Task: estimate the HSE06+BSE result for the zirconium tin oxide ZrSnO4 (I-4m2).
Answer: electron–hole binding energy of the lowest direct excitonic state 0.551 eV, lowest dipole-allowed exciton energy 4.720 eV and n(589 nm) with excitonic effects 2.025